First-principles data

Formula & Space group & System & Functional & Remark & Result \\
\hline
Co$_{3}$Si & P6$_{3}$/mmc, hexagonal & iridium incorporated on the silicon sublattice, 1 out of 6 & OFR2 & - & electronic density of states near the Fermi level (within about 0.4 eV) 1.325 states/eV per atom \\
W$_{2}$MoAl$_{3}$N$_{6}$ & P3m1, trigonal & neutral tungsten on the molybdenum site, simulation box of 48 atoms & r2SCAN+rVV10 & doubtful: the cells may differ in a second way, such as a distortion that only some of them made, so their differences needn't come from the stated change & electronic density of states near the Fermi level (within about 0.4 eV) 0.293 states/eV per atom; total magnetization of the cell 0.000 μ_B; maximum spin magnetic moment on a single atom 0.000 μ_B \\
Ca$_{8}$PtIn$_{2}$ & P-1, triclinic & tin incorporated on the indium sublattice, 1 out of 6 & GGA-PBEsol & - & electronic density of states near the Fermi level (within about 0.4 eV) 0.706 states/eV per atom \\
Co$_{2}$Al$_{5}$ & P6$_{3}$/mmc, hexagonal & palladium incorporated on the aluminum sublattice (next to 6 Al and 6 Co), 1 out of 20 & GGA-PBEsol & - & electronic density of states near the Fermi level (within about 0.4 eV) 0.386 states/eV per atom \\